Simulation summary

RPBE on r²SCAN geometries run on RuTi in Pm-3m, dissolved Nb, rich limits set by the pure elements or spontaneous vacancies, ignoring other compounds (remark: the same calculation in r2SCAN missed its lab check; this route is in doubt) finished: equilibrium activation energy of diffusion by Ru vacancies, from its most stable site (Ru-rich) = 8.57 eV, equilibrium activation energy of diffusion by Ru vacancies, from its most stable site (Ti-rich) = 4.92 eV
optB86b-vdW on r²SCAN geometries run on Al3Ru2 in I4/mmm, tetragonal, dissolved W, rich limits set by the pure elements or spontaneous vacancies, ignoring other compounds (remark: the same calculation in r2SCAN missed its lab check; this route is in doubt) finished: equilibrium activation energy of diffusion by Ru vacancies, from its most stable site (Ru-rich) = 7.79 eV, equilibrium activation energy of diffusion by Ru vacancies, from its most stable site (Al-rich) = 3.59 eV